Simulation summary

When an As-for-N substitution neighboring a Li-for-Ga substitution in alpha-GaN (charge -1, spin 1/2, about C3v symmetry, nucleus: Ga with 3 N at 1.93 to 1.95 Å and 1 As at 2.30 Å, 2.3 Å from the atom with the most spin, mean of 3 alike) is calculated with r2SCAN on HSE06 geometries, the CQ(⁶⁹Ga) is -7.15 MHz and the N↑ − N↓ in the atom's Voronoi cell is 0.023 electrons.